Calculations on monoclinic La4N3HF2 (Pm) with GGA-PBEsol (remark: doubtful: the cell and its end members may not have kept one structure) yield an energy of mixing from La4N3F3 and La4N3H3 in the P2/m structure of -0.368 meV/atom.